Simulation summary

Sc2PtB3C3Bi in R3 (temperature: 300) was studied in Boltzmann equation in r2SCAN, where its lattice thermal conductivity in r2SCAN at 300 K in the worst direction equals 3.84 W/(m K), its ratio of the lattice thermal conductivity in r2SCAN at 300 K in the best direction to that in the worst equals 6.6, its mean width of the phonons, as a share of their frequency, in r2SCAN at 300 K equals 1.0 % and its share of the lattice thermal conductivity that is tunnelling between modes at 300 K by the Boltzmann equation in r2SCAN equals 1.45 %.